First-principles data

one F atom replacing one O atom in amorphous Ga-Zn oxide (Ga:Zn atomic ratio 2:1) (at an O site with original bond lengths of 1.80 and 1.84 Å (Ga–O) and 2.13 Å (Zn–O)) was studied in r2SCAN (remark: a learned potential made the glass; not checked against measurements; one site in one model), where its Fermi level, counted upwards from the conduction band minimum, at which the ion takes two electrons and parts into a neutral O vacancy and a distant ion (charge +1) equals 0.17 eV.
Within HSE06 (relaxed in HSE06), F_O in amorphous In-Ga-Zn-O (In:Ga:Zn = 2:1:3) (on a host O site, original nearest neighbours Zn (1.94 Å), Zn (1.97 Å), In (2.12 Å) and In (2.27 Å)) (remark: a learned potential made the glass; not checked against measurements; one site in one model) is found to have a Fermi level, counted upwards from the conduction band minimum, at which the ion takes two electrons and parts into a neutral O vacancy and a distant ion (charge +1) of 0.50 eV.
the fluorine-on-oxygen substitutional defect in InGaZnO₄ (amorphous) (O site with d(O–Ga) = 1.82 Å and d(O–In) = 2.10, 2.11 Å in the defect-free cell) was studied in HSE06 (remark: a learned potential made the glass; not checked against measurements; one site in one model), where its Fermi level, counted upwards from the conduction band minimum, at which the ion takes two electrons and parts into a neutral O vacancy and a distant ion (charge +1) equals 0.60 eV.
Within r2SCAN, Cl_O in amorphous In-Ga-Zn-O (In:Ga:Zn = 2:1:2) (O site with d(O–Zn) = 1.98 Å and d(O–In) = 2.08, 2.09 Å in the defect-free cell) (remark: a learned potential made the glass; not checked against measurements; one site in one model) is found to have a Fermi level, counted upwards from the conduction band minimum, at which the ion takes two electrons and parts into a neutral O vacancy and a distant ion (charge +1) of 0.59 eV.
Within DD-PBE0, Cl on O's site in amorphous In-Ga oxide (In:Ga = 1:1) (at an O site originally bonded to Ga at 1.98 Å, Ga at 2.04 Å, In at 2.16 Å, In at 2.54 Å) (remark: a learned potential made the glass; not checked against measurements; one site in one model) is found to have a Fermi level, counted upwards from the conduction band minimum, at which the ion takes two electrons and parts into a neutral O vacancy and a distant ion (charge +1) of 0.84 eV.
F on O's site in amorphous In-Ga-Zn oxide (In:Ga:Zn = 2:3:1) (at an O site originally bonded to Ga at 1.87 Å, In at 2.12 Å, In at 2.14 Å) was studied in HSE06 (relaxed in HSE06) (remark: a learned potential made the glass; not checked against measurements; one site in one model), where its Fermi level, counted upwards from the conduction band minimum, at which the ion takes two electrons and parts into a neutral O vacancy and a distant ion (charge +1) equals 0.28 eV.
one F atom replacing one O atom in amorphous Ga-Zn oxide (Ga:Zn atomic ratio 1:1) (3-fold O site, pre-defect bonds to Ga of 1.85/1.86/1.87 Å) was studied in HSE06 (remark: a learned potential made the glass; not checked against measurements; one site in one model), where its Fermi level, counted upwards from the conduction band minimum, at which the ion takes two electrons and parts into a neutral O vacancy and a distant ion (charge +1) equals -0.31 eV.
F_O in amorphous In-Ga-Zn-O (In:Ga:Zn = 1:3:6) (at an O position whose bonds to Zn were 1.97, 1.97, 1.98 and 2.07 Å long before the defect was created) was studied in DD-PBE0 (remark: a learned potential made the glass; not checked against measurements; one site in one model), where its Fermi level, counted upwards from the conduction band minimum, at which the ion takes two electrons and parts into a neutral O vacancy and a distant ion (charge +1) equals 0.10 eV.
one F atom replacing one O atom in amorphous In-Zn oxide (In:Zn atomic ratio 1:3) (O site originally coordinated by Zn (2.02 Å) and three In (2.11, 2.11 and 2.45 Å)) was studied in HSE06 (remark: a learned potential made the glass; not checked against measurements; one site in one model), where its Fermi level, counted upwards from the conduction band minimum, at which the ion takes two electrons and parts into a neutral O vacancy and a distant ion (charge +1) equals 1.01 eV.
Within DD-PBE0, F_O in amorphous In-Ga-Zn-O (In:Ga:Zn = 1:4:1) (O site originally coordinated by Ga (1.91 Å), Zn (1.92 Å) and In (2.44 Å)) (remark: a learned potential made the glass; not checked against measurements; one site in one model) is found to have a Fermi level, counted upwards from the conduction band minimum, at which the ion takes two electrons and parts into a neutral O vacancy and a distant ion (charge +1) of -0.03 eV.
Within r2SCAN, one F atom replacing one O atom in amorphous In-Ga oxide (In:Ga atomic ratio 1:2) (at an O position whose bonds to Ga were 1.88, 1.94, 2.03 and 2.07 Å long before the defect was created) (remark: a learned potential made the glass; not checked against measurements; one site in one model) is found to have a Fermi level, counted upwards from the conduction band minimum, at which the ion takes two electrons and parts into a neutral O vacancy and a distant ion (charge +1) of 0.52 eV.
F_O in amorphous In-Ga-Zn-O (In:Ga:Zn = 3:2:1) (O site with d(O–Zn) = 2.01 Å and d(O–In) = 2.04, 2.10 Å in the defect-free cell) was studied in HISS (remark: a learned potential made the glass; not checked against measurements; one site in one model), where its Fermi level, counted upwards from the conduction band minimum, at which the ion takes two electrons and parts into a neutral O vacancy and a distant ion (charge +1) equals 0.34 eV.
Within HISS, Cl on O's site in amorphous In-Ga oxide (In:Ga = 3:1) (at an O site originally bonded to Ga at 1.84 Å, Ga at 1.88 Å, In at 2.18 Å) (remark: a learned potential made the glass; not checked against measurements; one site in one model) is found to have a Fermi level, counted upwards from the conduction band minimum, at which the ion takes two electrons and parts into a neutral O vacancy and a distant ion (charge +1) of 0.17 eV.
Within HSE06, F on O's site in amorphous In-Ga-Zn oxide (In:Ga:Zn = 4:2:3) (at an O site originally bonded to Ga at 1.88 Å, Zn at 2.05 Å, Zn at 2.06 Å, In at 2.41 Å) (remark: a learned potential made the glass; not checked against measurements; one site in one model) is found to have a Fermi level, counted upwards from the conduction band minimum, at which the ion takes two electrons and parts into a neutral O vacancy and a distant ion (charge +1) of 0.62 eV.
Within HSE06, Cl_O in amorphous In-Ga-Zn-O (In:Ga:Zn = 5:1:3) (O site with d(O–Zn) = 1.99 Å and d(O–In) = 2.05, 2.09 Å in the defect-free cell) (remark: a learned potential made the glass; not checked against measurements; one site in one model; includes a lasting rearrangement of the glass) is found to have a Fermi level, counted upwards from the conduction band minimum, at which the ion takes two electrons and parts into a neutral O vacancy and a distant ion (charge +1) of 0.83 eV.
Within r2SCAN, F on O's site in amorphous In-Zn oxide (In:Zn = 1:5) (at an O site originally bonded to Zn at 1.93 Å, Zn at 1.99 Å, Zn at 2.04 Å, Zn at 2.07 Å) (remark: a learned potential made the glass; not checked against measurements; one site in one model) is found to have a Fermi level, counted upwards from the conduction band minimum, at which the ion takes two electrons and parts into a neutral O vacancy and a distant ion (charge +1) of 1.53 eV.
Within HSE06 (relaxed in HSE06), Cl_O in amorphous In-Ga-Zn-O (In:Ga:Zn = 2:1:1) (O site originally coordinated by Ga (1.84 Å), Zn (1.86 Å) and In (2.14 Å)) (remark: a learned potential made the glass; not checked against measurements; one site in one model; includes a lasting rearrangement of the glass) is found to have a Fermi level, counted upwards from the conduction band minimum, at which the ion takes two electrons and parts into a neutral O vacancy and a distant ion (charge +1) of 0.65 eV.
Within HSE06, F_O in amorphous In-Ga-Zn-O (In:Ga:Zn = 1:1:4) (O site originally coordinated by three Zn at 1.91, 1.95 and 1.96 Å and one In at 2.18 Å) (remark: a learned potential made the glass; not checked against measurements; one site in one model) is found to have a Fermi level, counted upwards from the conduction band minimum, at which the ion takes two electrons and parts into a neutral O vacancy and a distant ion (charge +1) of 0.69 eV.